| formula | space group | system | functional | remark | magnetic moment [μB/atom] |
|---|---|---|---|---|---|
| FeNi2 | Cmcm | (001) surface, 8.7 Å film | HSE06 | doubtful: the cells may be in different spin or electronic states, so their differences needn't come from the stated change | 1.60 |
| DySI | No. 59 | two-dimensional structure, thickness of 2 layers | HSE06+D3(BJ) | not the ground state | 1.67 |
| Fe5Co3PdNi | P4mm | - | HISS | - | 2.27 |
| NiCu5 | Amm2 | (010) surface, 3.8 Å film | r2SCAN | - | 0.08 |
| Ba2Fe2OSe2F2 | I4/mmm | (100) surface, 4.1 Å film | PBEsol | - | 0.88 |
| Ni₄PdPt₂ | No. 160 | - | PBEsol | - | 0.52 |
| FeOsBaO₆ | No. 149 | - | PBEsol | doubtful: the run may have ended in a false, metastable or unconverged electronic or spin state | 0.00 |
| NiCo3B2 | Fmm2 | - | mBEEF | - | 0.67 |